DFT results

Compound; Space group; Method; Mass density [g/cm^3]; Energy above the convex hull of competing phases [meV per atom]; Cohesive energy Ec [eV atom⁻¹]
Ba2Mg3O5; Pmmn; r2SCAN+rVV10; 5.13; 41; 5.32
SrRu2O4; P21/m; DFT-r2SCAN; 6.53; 134; 5.27